DFT results

[ωB97X-D3(BJ)] gaseous SbEtCl2⁻, doublet, anion of: dichloro(ethyl)antimony: q_Hirshfeld(Sb) = 0.15 e, net Hirshfeld charge on the Et ligand = -0.22 e, Hirshfeld charge q(Cl) per atom = -0.46 e, Sb Hirshfeld spin population = 0.83, ethyl ligand spin population from Hirshfeld analysis = 0.07, Hirshfeld spin population ρ_spin of each Cl = 0.05
[PBEsol on r²SCAN+rVV10 geometries] Pca2_1 Hf0.5Zr0.5O2(111) ferroelectric capacitor with Cu(111) electrodes under short-circuit boundary conditions, 6-cation-layer film, cation-ordered, fcc Cu electrodes strained to the film's lattice, monodomain, sharp interfaces, polarization referenced to the cubic fluorite phase (remark: not checked against measurements; the electrode is strained by up to 5.7%): normal component of the electric field within the film (negative if directed against the polarisation) = -0.8 MV/cm
[hybrid DFT (HSE06)] NH substituting for S in freestanding monolayer 2H-MoS2 (remark: a lower bound, as the guest's own compounds aren't counted; not checked against measurements): E_f(q=0) under Mo-rich conditions with N and H from N2 and H2 gas, respectively = -1.18 eV, E_f(q=0) under S-rich conditions with N and H from N2 and H2 gas, respectively = 0.28 eV
[HSE06 ΔSCF on r²SCAN+rVV10 geometries] GaAs(100)-(2×2), ending in As-S pairs (remark: its lab check passed, but had no case like this; its calibration, in a metal, may not carry over): Ga 2p3/2 core ionization energy at an interior site around 6 Å deep (from the vacuum level, calibrated to one experimental peak) = 1122.08 eV, As 3d5/2 core ionization energy at an interior site around 6 Å deep (from the vacuum level, calibrated to one experimental peak) = 46.12 eV
[optB88-vdW//rev-vdW-DF2] CH3CHNCH3* on Al/Ni-terminated NiAl(110) (remark: the same calculation in rev-vdW-DF2 missed its lab check on binding energies): Gibbs adsorption energy within the harmonic approximation at 200 °C and 10 Pa = 0.18 eV, Gibbs adsorption energy within the harmonic approximation at 300 °C and 10 Pa = 0.42 eV, Gibbs adsorption energy within the harmonic approximation at 400 °C and 10 Pa = 0.66 eV
[r²SCAN+rVV10] initially bare InP(110), after adsorbing 1.4 Cl per nm², 1.47 nm² cell: mean net atomic charge (Bader) before modification, surface P that gains 1 added Cl neighbors = -0.82 e, average Bader charge on surface P atoms with 1 added Cl, after surface modification = -0.12 e, pre-modification average P–In back-bond distance (bonds that remain unbroken) at surface P sites that bind 1 added Cl = 2.528 angstrom, mean P–In back-bond length after modification, intact back bonds of surface P bonded to 1 added Cl = 2.597 angstrom
[CCSD(T)//ωB97X-D3(BJ)] dissociation of gaseous AgI into Ag and I atoms (remark: not checked against measurements; includes a large, rough spin-orbit shift): BDE at 0 K = 2.35 eV
[PBEsol on rescaled r²SCAN geometries] W (tungsten) (space group Im-3m), substrate-free layer, 0.9 nm thick, parallel to the (110) plane, 4-atomic-layer-thick film: density of states at the Fermi level = 0.673 states/(eV atom)
[RPBE] rock-salt TiN (space group Fm-3m), Si on Ti's site (remark: not checked against measurements): one third of the trace of the isotropic elastic dipole tensor, Tr(P)/3 (positive if the defect expands the lattice) = -4.0 eV
[r²SCAN+rVV10] pristine Cu(111), band of the bend of NH bonded to C and two Cu (the 3rd highest in wavenumber of 4 such; one mode per cell) at the reacting site after the step aniline → NHPh* + H* (aniline dissociates at a bond to H), computational cell 0.9 nm² in area (remark: not checked against measurements; the product may have lower forms): integrated IR absorption intensity per cell, polarised along the surface normal = 7.2 km/mol
[DFT (r2SCAN)] Ti2CN (space group I41/amd), Si diffusion by exchange with a vacancy, ordered alloy, substitutional on the Ti site, paired with a Ti vacancy: Bader charge on Si in the most stable configuration = 2.94 e, m_Si, lowest-energy state = 0.0 Bohr magnetons, ΔV_rel (ground state) = -4.7 Å³, minimum Si-N distance in the ground state = 1.85 angstrom, minimum Si-C distance in the ground state = 2.03 angstrom
[HSE06 on r²SCAN+rVV10 geometries] a free-standing (001) film of 4 cation layers cut from polar orthorhombic (Pca21) ZrO2, polar axis c, with 2 H2O taken up on each face per 27 Å² cell, faces named by its polarization as cut (remark: not checked against measurements; the film left that phase as it relaxed, and what it became depends on the search): surface excess energy per unit area relative to the parent crystal and gaseous H2O at 0 K, averaged over both sides = -0.131 J/m2, formation energy relative to monoclinic P21/c bulk and gas-phase H2O at 0 K = 8.2 meV per cation
[hybrid DFT (HSE06)] oxygen vacancy near the interface of (0001)-oriented Al0.25Ga0.75N with Al2O3, interface 1, Al0.25Ga0.75N (0001) (Ga face)/amorphous Al2O3, d = 4.8 Å into the Al2O3, site bonded to 3 Al atoms (remark: one site in one model): total spin magnetisation in charge state +2 = 0.00 Bohr magnetons, minimum aluminum–aluminum separation across the vacancy in the +2 charge state = 4.01 angstrom
[optB88-vdW on rev-vdW-DF2 geometries] clean silver (111) surface, ordered monolayer of the thiol C11H24S (R-SH → RS* + ½ H2, R = undecyl), areal density 4.63 nm⁻², 1-molecule supercell (remark: not checked against measurements; without the metal adatoms that real thiolates bind): reaction energy per molecule relative to the uncoated surface and gas-phase molecules (negative = favorable) = -1.95 eV
[RPBE ΔSCF on r²SCAN+rVV10 geometries] bare Ru(0001) surface, C atom (in C8H10O2Ru; bonded to 3 H and C; one of 2 alike) of the adsorbed product of the step Ru(dmbd)(CO)3 → Ru(dmbd)(CO)2* + CO* (dmbd = 2,3-dimethylbutadiene), adsorption density 0.99 nm⁻² (remark: its lab check passed, but had no case like this; the product may have lower forms; a charge-transfer final state, so the main line may lie higher): C 1s binding energy (referenced to the Fermi level, calibrated to one measured line) = 284.58 eV
[DFT (r2SCAN)] F replacing O in the Pt(111)/m-HfO2(010)/Pt(111) MIM stack, N = 9.4×10¹³ cm⁻², 2.4 Å from the electrode's outermost plane at interface 1, site with 2 Hf and 1 Pt bonds (remark: one site in one model; only its sign was checked against measurements): shift in electron barrier height (positive if the EWF increases) = -0.13 eV